Q: What does RPBE on r2SCAN geometries give for vacancy-mediated migration of tin in divanadium nitride in #162 (on V's site, paired with a vacancy of V, rich limits set by the pure elements or spontaneous vacancies, ignoring other compounds) (remark: the same calculation in r2SCAN missed its lab check; diffusion in real samples may be far faster)?
A: The activation energy of diffusion with equilibrium vacancies, V-rich is 4.60 eV and the activation energy of diffusion with equilibrium vacancies, N-rich is 3.33 eV.

Q: What does rev-vdW-DF2 give for dissociation of adsorbed CNH₂ into CNH* and H* on Si-terminated Mo₅Si₃(110) (remark: this method missed its lab check)?
A: The reaction barrier measured from the adsorbed reactant is 1.50 eV.